When an ordered monolayer of the carboxylic acid C3H6O2 (R-COOH → RCOO* + H*, R = ethyl, H* on a surface anion) on pristine GaN(10-10) (2.43 molecules per nm², 2 per cell) is calculated with rev-vdW-DF2, the mean number of bonds to the surface is 2 per molecule and the mean bond length from the molecule's O to the surface's Ga is 1.99 Å.
We ran rev-vdW-DF2 on an ordered monolayer of the carboxylic acid C7HF5O2 (R-COOH → RCOO* + H*, R = pentafluorophenyl, H* on a surface anion) on clean monoclinic HfO<sub>2</sub>(001) (1.9 molecules per nm², 1 per cell) (remark: the reference surface relaxed to a lower form) and found that its mean number of bonds to the surface is 2 per molecule and its mean bond length from the molecule's O to the surface's Hf is 2.21 Å.
We ran rev-vdW-DF2 on an ordered monolayer of the aminosilane C10H12F5NSi (O-H* + R-SiMe2(NMe2) → O-SiMe2R* + HNMe2, R = pentafluorophenyl) on hydroxylated α-Al<sub>2</sub>O<sub>3</sub>(0001) surface with 15.3 bridging OH groups per nm² (3.41 molecules per nm², 2 per cell) (remark: includes a rearrangement of the surface) and found that its mean number of bonds to the surface is 1 per molecule and its mean bond length from the molecule's Si to the surface's O is 1.68 Å.
We ran rev-vdW-DF2 on an ordered monolayer of the carboxylic acid C7HF5O2 (R-COOH → RCOO* + ½ H2, R = pentafluorophenyl) on adsorbate-free Al(111) surface (3.63 molecules per nm², 2 per cell) and found that its mean number of bonds to the surface is 2 per molecule and its mean bond length from the molecule's O to the surface's Al is 1.90 Å.
When an ordered monolayer of the thiol C7H8S (R-SH → RS* + ½ H2, R = benzyl) on adsorbate-free Mo(110) surface (3.58 molecules per nm², 1 per cell) is calculated with rev-vdW-DF2, the mean number of bonds to the surface is 4 per molecule and the mean bond length from the molecule's S to the surface's Mo is 2.56 Å.
When an ordered monolayer of the phosphonic acid C7H9O3P (R-PO(OH)2 → RPO3H* + ½ H2, R = benzyl) on pristine TiN(100) (3.2 molecules per nm², 2 per cell) is calculated with rev-vdW-DF2, the mean number of bonds to the surface is 2 per molecule and the mean bond length from the molecule's O to the surface's Ti is 2.09 Å.
When an ordered monolayer of the carboxylic acid C8H8O2 (R-COOH → RCOO* + ½ H2, R = benzyl) on adsorbate-free Cu(100) surface (4.51 molecules per nm², 2 per cell) is calculated with rev-vdW-DF2, the mean number of bonds to the surface is 2.5 per molecule and the mean bond length from the molecule's O to the surface's Cu is 2.02 Å.
When an ordered monolayer of the carboxylic acid C7HF5O2 (R-COOH → RCOO* + H*, R = pentafluorophenyl, H* on a surface anion) on pristine Cu<sub>2</sub>O(111) (3.23 molecules per nm², 2 per cell) is calculated with rev-vdW-DF2 (remark: a non-stoichiometric surface may be more stable; includes a rearrangement of the surface), the mean number of bonds to the surface is 1 per molecule and the mean bond length from the molecule's O to the surface's Cu is 1.85 Å.